## (111) face of silicon with one hydrogen atom chemisorbed on each outermost atom, band of the N-C stretch of CH2 bonded to C and N (mixed with the N-C stretch of CH3 bonded to N; skeletal bend at Hf bonded to three N and Si; 3 modes per cell) at the reacting site after the step Si-H* + Hf(NEtMe)4 → Si-Hf(NEtMe)3* + HNEtMe, 1.2 nm² supercell
DFT (PBEsol) results
remark: not checked against measurements; the product may have lower forms; rough, from few k-points
per-cell infrared absorption intensity summed over x and y in the surface plane: 86 km/mol

## gas-phase dissociative ionization e⁻ + Ge(SMe)4 → Ge(SMe)3⁺ + SMe + 2 e⁻
B2GP-PLYP-D3(BJ)//ωB97X-D3(BJ) results
remark: not checked against measurements
thermochemical threshold E_th(0 K): 9.33 eV

## amorphous In₂O₃, O atom (bonded to 3 In at 2.01 to 2.10 Å), melt-quench model no. 1, without defects
LAK on r2SCAN geometries results
remark: such values missed their lab check; a learned potential made the glass
¹⁷O QCC (C_Q): 5.99 MHz

## a-InGaO (In:Ga = 1:1), O atom (bonded to 2 In and 1 Ga; to 3 In and 1 Ga without the defect; 2.35 Å from the defect) at an O vacancy (charge +2; the missing O was bonded to 3 In and 1 Ga; nearest metals Ga at 2.0 Å, In at 2.3 Å, In at 2.5 Å, In at 2.7 Å and In at 3.3 Å)
LAK on r2SCAN geometries results
remark: such values missed their lab check; a learned potential made the glass
¹⁷O QCC (C_Q): 4.94 MHz

## first-order saddle point on the gas-phase potential energy surface for HF + cyclo[NHSiH₂NHSiH₂] → NH₂SiH₂NHSiH₂F, singlet path; second reactant: a molecular model of a silazane ring of two Si; surface modeled: silicon nitride
ωB97X-D3(BJ) results
forming Si–F bond length: 2.18 Å
Mayer bond order of the forming Si-F bond: 0.36

## ZrO₂ (polar orthorhombic Pca2₁) doped with Ga on 6.25% of the cation sublattice and charge-balanced by vacancies on 1.56% of O sites, coherently strained (001) film, +1% biaxial, disorder represented by one Zr₃₀Ga₂O₆₃ quasirandom cell, single ferroelectric domain, 1-axis long, 3-axis parallel to the fluorite-referenced polarization
r2SCAN+rVV10 results
remark: not checked against measurements
piezoelectric coefficient e33: -1.57 C m⁻²
piezoelectric coefficient e31: -1.80 C m⁻²
piezoelectric coefficient e32: -1.95 C m⁻²
piezoelectric coefficient e15: -0.30 C m⁻²
piezoelectric coefficient e24: 0.93 C m⁻²

## H-terminated Ge(100)-(2×1) (one H per dimer atom), etch step (*Ge)2GeF2 + H2O(g) → (*Ge)GeF2(OH) + *GeH (H2O breaking the Ge-Ge back bond; once the site has reacted with 1 HF), 1.28 nm² supercell
r2SCAN+rVV10 results
remark: its k-points omit Γ, so the gap may be too wide
pre-reaction highest occupied energy level of the slab with respect to vacuum: -5.26 eV
pre-reaction lowest unoccupied energy level of the slab with respect to vacuum: -3.79 eV

## fluorine substituting for oxygen in amorphous InGaZnO₄, ½F₂ and ½O₂ reservoirs, electron chemical potential at the CBM, O site with Ga/Zn/In bonds of 1.89/2.02/2.18 Å in the defect-free cell
HSE06 hybrid DFT results
remark: a learned potential made the glass; not checked against measurements; one site in one model
formation energy of the defect in the +1 charge state: -0.97 eV
formation energy of the defect in the -1 charge state: 1.63 eV

## amorphous InGaZn₄O₇ with an amorphous Al₂O₃ overlayer, Zn atom (bonded to 5 O at 1.89 to 2.29 Å; 0.4 Å into the amorphous InGaZn4O7 from the interface) in a stack
PBEsol ΔSCF on HSE06 geometries results
remark: atoms' shifts narrowly missed their lab check; one small model of the interface
ΔE_B(Zn 2p) referenced to the average line position inside the a-InGaZn₄O₇ layer: 0.36 eV
Zn 2p binding energy shift without final-state screening, measured from the average line inside the amorphous InGaZn₄O₇: 0.28 eV
core-hole screening contribution to the Zn 2p shift with respect to the average line in the interior of the amorphous InGaZn₄O₇: 0.08 eV

## otherwise H-covered Si(001)-2×1, reaction SiH3Cl(g) → SiH3* + Cl* (dissociative adsorption) at neighbouring atoms of two dimers in one row (bare Ge and bare Ge), 2.36 nm² cell
transition-state theory on HSE06-D3(BJ)//r2SCAN+rVV10 results
remark: r2SCAN+rVV10 missed its lab check on barriers
log₁₀ of the rate of crossing the barrier from the gas, per free site, in s⁻¹, at p = 1 Torr and T = 400 °C: 4.6
log₁₀ of the rate of crossing the barrier from the gas, per free site, in s⁻¹, at p = 1 Torr and T = 600 °C: 4.0
log₁₀ of the rate of crossing the barrier from the gas, per free site, in s⁻¹, at p = 1 Torr and T = 800 °C: 3.7
log₁₀ of the rate of crossing the barrier from the gas, per free site, in s⁻¹, at p = 1 Torr and T = 1000 °C: 3.5
log10 k (s⁻¹) for barrier crossing from the adsorbed state, 400 °C: 11.1
log10 k (s⁻¹) for barrier crossing from the adsorbed state, 600 °C: 11.3

## bare C54-phase TiSi₂(001), reaction HfCl4 → HfCl3* + Cl* at a full inhibitor layer of 3-hexyne (bound by hexyne → C6H9* + H*; 2.6 per nm²), less one molecule per cell,, 1.57 nm² supercell, gas pressure 10 Pa
transition-state theory on rev-vdW-DF2//r2SCAN+rVV10 results
remark: not checked against measurements; from a constrained structure, not a true saddle; the slab has a lower form; with estimated vibrations
Arrhenius activation energy of the reaction from the adsorbed state at 250 °C: 0.99 eV
log10 of the first-order rate constant for reaction of the adsorbed species, in s⁻¹, at 250 °C: 3.6
log10(k_−1/s⁻¹) for the reverse step at 250 °C: 8.5
log10 of the site-normalized forward reaction rate in s⁻¹ at 250 °C, treating the reaction as irreversible: 3.4

## *NH₃ → *NH₂ + *H on Ru(0001) predosed with oxygen to 11.8 atoms nm⁻², 1.02 nm² surface supercell
r2SCAN+rVV10//rev-vdW-DF2 results
remark: the same calculation in rev-vdW-DF2 missed its lab check on clean surfaces' barriers
E_TS − E_IS, with the adsorbed reactant as initial state: 2.05 eV
reverse activation energy relative to the separately adsorbed products: 0.78 eV
change in transition-state energy from the clean surface, with both energies relative to the gas: 0.27 eV

## single gas-phase pair of neutral Cr and Ir atoms, for the lowest-energy unrestricted determinant found
scalar-relativistic r2SCAN results
remark: spin-contaminated, so the true ground state's may differ
number of excess majority-spin electrons at a distance of 2 Å: 3

## monoclinic HfO2 (space group P21/c), C on O's site next to Lu on Hf's site, charge +3, at a 3-fold site of O, C1 symmetry, local vibrational mode: the 2nd highest of 3, an asymmetric O-C-O stretch
PBEsol at r2SCAN's lattice results
remark: its lab check passed, but had no case like this; the structure may be metastable in r2SCAN
harmonic vibrational frequency: 1159 cm⁻¹

## monoclinic P21/c phase of ZrO₂ with 6.25 cat.% Ge and an uncompensated O-vacancy site fraction of 3.12%, fully relaxed, single Zr₃₀Ge₂O₆₂ SQS
DFT (PBEsol) results
remark: not checked against measurements
⟨ε^S⟩, static relative permittivity: 21.3
average ion-clamped dielectric constant ε_∞: 5.43
lowest eigenvalue of the clamped static dielectric tensor: 18.4
middle eigenvalue of the static dielectric tensor at fixed strain: 22.0
largest principal static ε_r at constant strain: 23.4

## (111) surface of platinum carrying 5.6 Cl per nm² on the terrace, etch step *PtCl + *Cl → PtCl2(g) (the Pt is an adatom, and takes Cl from the terrace), surface unit cell of 1.07 nm²
rev-vdW-DF2//r2SCAN+rVV10 results
remark: not checked against measurements; its electronic state is in doubt; the open-shell product is less sure; the saddle may be that of another motion
effective barrier including desorption, defined as the largest rise from any state to a later state: 3.01 eV